Calculated properties

At the ωB97M-V//ωB97X-D3(BJ) level, the reactant-side complex along the gas-phase abstraction path from MoOF4 + SiH3 to MoOF3 + SiH3F (S = 1/2) (remark: not checked against measurements) shows an enthalpy at 298 K relative to the separated reactants of -10.4 kJ/mol.
According to r2SCAN+rVV10//rev-vdW-DF2, CH2CHCH2O* dissociation to CH2CHCH2* + O* at the (0001) surface of cobalt (remark: not checked against measurements) has a reaction energy (each species adsorbed separately) of -0.89 eV.
At the ωB97M-V/SMD//B3LYP-D4 with 12 explicit outer waters level, the monocation [Ru(C2H4NO2)(OH)(H2O)3]⁺ in water solution (octahedral, doublet, ligand bound by 1 amine N and 1 carboxyl O; ligand, in any protonation state: glycinate) shows a total intrinsic atomic orbital charge on the outer waters of 0.30 e.
According to r2SCAN on PBEsol geometries, substitutional S on the Mo site at the 1/2⟨111⟩ edge dislocation in cubic Mo (Im-3m) (1/2⟨111⟩(110) slip system, dislocation line along ⟨112⟩, one defect every 7.7 Å along the dislocation) (remark: this method missed its lab check in other metals) has a binding energy to the dislocation (positive if they attract) of 2.07 eV.
At the RPBE + defect scattering theory level, monoclinic AuAl (P21/m) (unit cell angle β = 92°) (remark: not checked against measurements; this defect holds the excess only above a site fraction of about 4e-05 at 400 °C) shows a residual resistivity per at.% of excess Al (dilute limit, with Al on Au's site as the compensating defect, at the 2e Au site whose nearest neighbor is Al at 2.61 Å) of 6.71 μΩ cm.
At the PBE0-D3(BJ) level, the gas-phase reaction MoF2Cl3 → MoFCl3 + F shows a Mo-F distance to the leaving ligand in the reactant of 1.803 Å, a total Wiberg-Mayer bond order to the leaving ligand of 0.88, a relaxed force constant of the bond that breaks of 462 N/m, a Bader charge on the leaving ligand in the reactant of -0.56 e and an electronic dissociation energy to unrelaxed fragments of 463 kJ/mol.
According to r2SCAN-D4//ωB97X-D3(BJ), an intermediate of the gas-phase protolysis Pt(MeCp)(CH3)3 + HCl → Pt(MeCp)(CH3)2Cl + CH4 (singlet, whose only reacting bonds are the old Pt-C and the new H-C) (remark: not checked against measurements) has an enthalpy at 298 K relative to the separated reactants of 101.1 kJ/mol.
According to ωB97M-V//ωB97X-D3(BJ), the gas-phase dissociative electron attachment e⁻ + SbHMe2 → SbMe2 + H⁻ (remark: not checked against measurements) has a thermochemical threshold energy at 0 K of 2.03 eV.